DFT results

formula; space group; case; method; result
PdCuZn₂; Fm3̄m; wavelength: 633, thickness: 10; GGA-PBE; "CIE 1976 a,b chroma 34; solar-weighted absorptance of a planar surface 20 %; daylight transmission through a film of thickness 10 nm 63 %; width of the spectral range with hyperbolic behavior 0.00 eV"
Y₂RuH₂; I4/mmm; wavelength: 633, thickness: 10; GGA-PBE; "CIE 1976 a,b chroma 17; solar-weighted absorptance of a planar surface 49 %; daylight transmission through a film of thickness 10 nm 34 %; width of the spectral range with hyperbolic behavior 0.00 eV"
RhPd₄InSe; P4/mmm; wavelength: 633, thickness: 10; GGA-PBEsol; "CIE 1976 a,b chroma 3; solar-weighted absorptance of a planar surface 35 %; luminous transmittance in daylight (10 nm film) 24 %; width of the spectral range with hyperbolic behavior 0.00 eV; 633 nm reflectivity contrast between light polarizations 6 points; volume-normalized absorption cross-section of a small spherical particle in water, averaged over λ = 400–700 nm 17.3 μm² per μm³"
SrMg₃Ga; P4/nmm; wavelength: 300, thickness: 10; GGA-PBEsol; "CIE 1976 a,b chroma 6; solar-weighted absorptance of a planar surface 29 %; daylight transmission through a film of thickness 10 nm 17 %; width of the spectral range with hyperbolic behavior 0.00 eV"
SrMg₃Hg; P4/nmm; wavelength: 300, thickness: 10; GGA-PBEsol; "CIE 1976 a,b chroma 6; solar-weighted absorptance of a planar surface 22 %; daylight transmission through a film of thickness 10 nm 23 %; width of the spectral range with hyperbolic behavior 0.00 eV"
ScAu₂; I4/mmm; wavelength: 633, thickness: 10; GGA-PBE; "CIE 1976 a,b chroma 12; solar-weighted absorptance of a planar surface 50 %; daylight transmission through a film of thickness 10 nm 22 %; width of the spectral range with hyperbolic behavior 0.00 eV"
CaMg₂Si₃; P6/mmm; wavelength: 250, thickness: 10; GGA-PBEsol; "CIE 1976 a,b chroma 7; solar-weighted absorptance of a planar surface 30 %; daylight transmission through a film of thickness 10 nm 26 %; width of the spectral range with hyperbolic behavior 0.00 eV"
BaIn₂Ga₂; I4/mmm; wavelength: 300, thickness: 10; GGA-PBEsol; "CIE 1976 a,b chroma 3; solar-weighted absorptance of a planar surface 35 %; luminous transmittance in daylight (10 nm film) 14 %; width of the spectral range with hyperbolic behavior 0.00 eV; 300 nm reflectivity contrast between light polarizations 2 points"
ordered Ga₀.₇₅Al₀.₂₅; Cm; wavelength: 633, thickness: 10; r2SCAN+rVV10; "CIE 1976 a,b chroma 7; solar-weighted absorptance of a planar surface 32 %; daylight transmission through a film of thickness 10 nm 7 %; width of the spectral range with hyperbolic behavior 0.00 eV"
CaMoB₄; P6/mmm; wavelength: 800, thickness: 10; GGA-PBEsol; "CIE 1976 a,b chroma 4; solar-weighted absorptance of a planar surface 45 %; luminous transmittance in daylight (10 nm film) 33 %; width of the spectral range with hyperbolic behavior 0.00 eV; 800 nm reflectivity contrast between light polarizations 7 points"
AcGeTe6; Cm; wavelength: 633, thickness: 10; r2SCAN+D4; "CIE 1976 a,b chroma 7; solar-weighted absorptance of a planar surface 39 %; luminous transmittance in daylight (10 nm film) 51 %; width of the spectral range with hyperbolic behavior 1.02 eV; 633 nm reflectivity contrast between light polarizations 51 points"
TlSb; Fm3̄m; wavelength: 633, thickness: 10; GGA-PBEsol; "CIE 1976 a,b chroma 1; solar-weighted absorptance of a planar surface 10 %; luminous transmittance in daylight (10 nm film) 22 %; width of the spectral range with hyperbolic behavior 0.00 eV; 633 nm reflectivity contrast between light polarizations 0 points"
TiNbSe₃S₃; Pm; wavelength: 633, thickness: 10; r²SCAN; "CIE 1976 a,b chroma 4; solar-weighted absorptance of a planar surface 56 %; luminous transmittance in daylight (10 nm film) 49 %; width of the spectral range with hyperbolic behavior 0.77 eV; 633 nm reflectivity contrast between light polarizations 26 points"
ordered Ta₀.₅Nb₀.₅B₂; Immm; wavelength: 633, thickness: 10; r²SCAN; "CIE 1976 a,b chroma 3; solar-weighted absorptance of a planar surface 23 %; daylight transmission through a film of thickness 10 nm 22 %; width of the spectral range with hyperbolic behavior 0.00 eV"
MgAuGa₄; I4/mcm; wavelength: 633, thickness: 10; GGA-PBEsol; "CIE 1976 a,b chroma 0.00; solar-weighted absorptance of a planar surface 25 %; luminous transmittance in daylight (10 nm film) 11 %; width of the spectral range with hyperbolic behavior 0.00 eV; 633 nm reflectivity contrast between light polarizations 11 points; volume-normalized absorption cross-section of a small spherical particle in water, averaged over λ = 400–700 nm 7.3 μm² per μm³"
Hg2Cd; P6/mmm; wavelength: 633, thickness: 10; r²SCAN; "CIE 1976 a,b chroma 6; solar-weighted absorptance of a planar surface 27 %; daylight transmission through a film of thickness 10 nm 15 %; width of the spectral range with hyperbolic behavior 0.00 eV"
Pd₄HgIn₃; Im3̄m; wavelength: 800, thickness: 10; GGA-PBEsol; "CIE 1976 a,b chroma 9; solar-weighted absorptance of a planar surface 31 %; daylight transmission through a film of thickness 10 nm 50 %; width of the spectral range with hyperbolic behavior 0.00 eV"
Ta₂N; P3̄1m; wavelength: 633, thickness: 10; GGA-PBEsol; "CIE 1976 a,b chroma 3; solar-weighted absorptance of a planar surface 45 %; daylight transmission through a film of thickness 10 nm 19 %; width of the spectral range with hyperbolic behavior 0.00 eV"
Pd5HgIn4; R-3m; wavelength: 800, thickness: 10; GGA-PBEsol; "CIE 1976 a,b chroma 8; solar-weighted absorptance of a planar surface 31 %; daylight transmission through a film of thickness 10 nm 49 %; width of the spectral range with hyperbolic behavior 0.00 eV"
MgAl₂Ge₃; P2/m; wavelength: 300, thickness: 10; GGA-PBEsol; "CIE 1976 a,b chroma 1; solar-weighted absorptance of a planar surface 13 %; luminous transmittance in daylight (10 nm film) 11 %; width of the spectral range with hyperbolic behavior 0.00 eV; 300 nm reflectivity contrast between light polarizations 4 points"
Ca₄Cd₂In₂Te; I4/mmm; wavelength: 800, thickness: 10; GGA-PBE; "CIE 1976 a,b chroma 5; solar-weighted absorptance of a planar surface 34 %; daylight transmission through a film of thickness 10 nm 36 %; width of the spectral range with hyperbolic behavior 0.44 eV"
PdGe; Pm-3m; wavelength: 800, thickness: 10; GGA-PBEsol; "CIE 1976 a,b chroma 33; solar-weighted absorptance of a planar surface 25 %; luminous transmittance in daylight (10 nm film) 45 %; width of the spectral range with hyperbolic behavior 0.00 eV; 800 nm reflectivity contrast between light polarizations 0 points"
TaBeB; P6̄m2; wavelength: 633, thickness: 10; GGA-PBEsol; "CIE 1976 a,b chroma 1; solar-weighted absorptance of a planar surface 45 %; daylight transmission through a film of thickness 10 nm 21 %; width of the spectral range with hyperbolic behavior 0.00 eV"
Th₃InC; Pm3̄m; wavelength: 485, thickness: 10; GGA-PBEsol; "CIE 1976 a,b chroma 2; solar-weighted absorptance of a planar surface 37 %; luminous transmittance in daylight (10 nm film) 20 %; width of the spectral range with hyperbolic behavior 0.00 eV; 485 nm reflectivity contrast between light polarizations 0 points"